Simulation summary

Within RPBE, Ti3 cluster adsorbed on clean RuO2(110) (putative ground state, reactive adsorption included) (remark: the same calculation in r2SCAN+rVV10 missed its lab check; it reacts with the surface, and a lower structure may well be missing; the slab's magnetism may be an artefact) is found to have an average adatom–adatom binding energy per atom of the cluster, isolated-adatom reference (positive = attractive) of 0.84 eV.